Crystal  Symmetry  Method  Result
Sr2ScAlO5  Ima2, #46  r2SCAN meta-GGA  minimum Al–O interatomic distance 1.74 angstrom; minimum Sc–O interatomic distance 2.05 angstrom; minimum Sr–O interatomic distance 2.49 angstrom
K2NiF4-type Sr2CoO4  -  r2SCAN meta-GGA  minimum Co–O interatomic distance 1.90 angstrom; minimum Sr–O interatomic distance 2.50 angstrom
V2P4S13  P-1, #2  r2SCAN+rVV10  minimum P–S interatomic distance 1.98 angstrom; minimum V–S interatomic distance 2.33 angstrom
GdMnGe2O7  Cmme, #67  r2SCAN+U  minimum Ge–O interatomic distance 1.73 angstrom; minimum Mn–O interatomic distance 1.92 angstrom; minimum Gd–O interatomic distance 2.36 angstrom
trirutile Cr2TeO6  -  r2SCAN+U  minimum Te–O interatomic distance 1.93 angstrom; minimum Cr–O interatomic distance 1.97 angstrom
tetracalcium aluminoferrite  Ima2, #46  r2SCAN+U  minimum Al–O interatomic distance 1.74 angstrom; minimum Fe–O interatomic distance 1.95 angstrom; minimum Ca–O interatomic distance 2.30 angstrom
cerium(III) bromide  P63/m, #176  r2SCAN+U  minimum Ce–Br interatomic distance 3.07 angstrom
Na5Zr2F13  C2/m, #12  r2SCAN meta-GGA  minimum Zr–F interatomic distance 2.05 angstrom; minimum Na–F interatomic distance 2.28 angstrom
Mg2Te2O7  Cm, #8  r2SCAN meta-GGA  minimum Te–O interatomic distance 1.83 angstrom; minimum Mg–O interatomic distance 1.98 angstrom
gallium(II) telluride  R3m, #160  r2SCAN+rVV10  NN Ga–Ga separation 2.43 angstrom; minimum Ga–Te interatomic distance 2.66 angstrom
RbMoO(PO4)Cl  P4/nmm, #129  r2SCAN+U  minimum P–O interatomic distance 1.54 angstrom; minimum Mo–O interatomic distance 1.66 angstrom; minimum Mo–Cl interatomic distance 2.62 angstrom; minimum Rb–O interatomic distance 3.09 angstrom
ordered Sr0.5Ca0.5O  I41/amd, #141  r2SCAN meta-GGA  minimum Ca–O interatomic distance 2.38 angstrom; minimum Sr–O interatomic distance 2.50 angstrom